Calculated properties

r²SCAN+rVV10 gives bis(ethylcyclopentadienyl)ruthenium adsorbed on a full inhibitor layer of bis(dimethylamino)dimethylsilane (bound by SiMe2(NMe2)2 → SiC6H17N2* + ½ H2; 1.9 per nm²) on clean Ru(0001) (surface cell area 1.57 nm²) a nearest-neighbour distance from the molecule's H to inhibitor N of 2.49 Å, a Ru height of the precursor above the pristine layer's top heavy atom of 1.5 Å and a Bader charge of the adsorbate of 0.01 e.